At the HSE level, Mg14MnFeO16 (No. 47) shows a calculated E_gap of 3.43 eV. According to r²SCAN, Hf2ZrIn (No. 123) has a calculated E_gap of 0.00 eV. At the r²SCAN level, BaPdSn2 (R-3m) shows a calculated E_gap of 0.00 eV. At the HSE level, Pr2WN4 (No. 70) (remark: 4f levels left out) shows a calculated E_gap of 2.15 eV. At the HSE level, Cs2RbK3F6 (No. 12) shows a calculated E_gap of 7.70 eV. At the r²SCAN level, Pt4Ge3Si (Pm) shows a calculated E_gap of 0.00 eV. According to HSE, RbLiCu2Cl4 (No. 23) has a calculated E_gap of 3.73 eV. At the HSE level, Cs2PoCl6 (No. 225) shows a calculated E_gap of 4.03 eV. At the HSE level, Li2Ag4P6O18·2H2O (No. 2) shows a calculated E_gap of 4.31 eV. According to HSE, C15H16N2O4S (No. 2) has a calculated E_gap of 4.22 eV. At the HSE level, Ba2CrNbO6 (P63/mmc) shows a calculated E_gap of 3.25 eV. According to HSE, Fr2Pd3Te4 (No. 69) has a calculated E_gap of 1.24 eV.